HfNi3Zn2 (space group P-3m1) by DFT-r2SCAN → lattice parameter a 4.167 Å, unit-cell edge length c 10.33 Å
Hf3Ir3Co3Al2In (space group Imm2) by vdW-DF2 → N(E) within ~0.4 eV of EF 0.432 states/eV per atom, spin polarization near EF 33.89 %, max. atomic spin moment ms 0.949 Bohr magnetons
MnFe2Co3 (space group Cmmm) by MEAM (force field) → wavenumber of the lowest-lying optical phonon at the Brillouin zone centre (negative if imaginary) 28.81 1/cm
(010)-oriented Cs2SrSn2Se4 surface (space group C2/m), d_slab = 8.5 Å by DFT-HSE06 → average nearest-neighbour interatomic distance 2.797 Å, film thickness (nucleus to nucleus) 8.021 Å, closest atom–atom distance 2.517 Å